First-principles data

Compound	Theory	Remark	Reaction energy relative to isolated adsorbed species, without coadsorbate interactions [eV]
conversion of adsorbed CHCHCHCCHCH and adsorbed oxygen into adsorbed CHCHCCHCHC and adsorbed OH on Rh(100)	r²SCAN+rVV10//rev-vdW-DF2	not checked against measurements	-0.18